{"formula": "trigonal ordered In0.5Ga0.5S", "sg": "#156", "case": "on the lattice of InGaSe2", "xc": "rev-vdW-DF2", "hole effective mass m_h* harmonically averaged over directions [mₑ]": 0.476, "Hill shear modulus [GPa]": 10.54, "VRH Young's modulus [GPa]": 23.95, "elastic stiffness constant C11 [GPa]": 57.03, "elastic stiffness constant C12 [GPa]": 10.81}
{"formula": "C12H16CdN2S8", "sg": "C2/m", "case": "+1.6% biaxial strain in the (010) plane", "xc": "HSE06+D3(BJ)", "remark": "doubtful", "hole effective mass m_h* harmonically averaged over directions [mₑ]": 2.962}